First-principles data

crystal; space group; functional; red-green coordinate a* minus yellow-blue coordinate b*
La₂AcPo₃; P3̄m1; DFT-r2SCAN; 27